First-principles data

[transition-state theory on optB88-vdW//r²SCAN+rVV10 (no better than guessing on published processes)] bare Ru(0001) versus methylated amorphous SiO2 (SiOCH model) with 2.8 Si-CH3 per nm² and 1.4 OH per nm², initial uptake of bis(acetylacetonato)dicarbonylruthenium after the inhibitor aniline (100 Pa; a layer with a one-molecule gap in each cell wherever it stays), precursor partial pressure 10 Pa (remark: r2SCAN+rVV10 missed its lab check on sticking probabilities; first steps on ideal surfaces, not a film's selectivity; one patch of a glass that a learned potential made; the limits are for a further step that takes 1 s or no time; the slab may have a lower form; this approach missed its lab check on selectivity; uptake on Ru(0001) may be too high; uptake on SiOCH is rough): lower limit of log10 r_uptake(Ru(0001)) − log10 r_uptake(SiOCH) at 150 °C = 6.4, log10(uptake rate on Ru(0001) / uptake rate on SiOCH) at 150 °C, upper limit = 9.2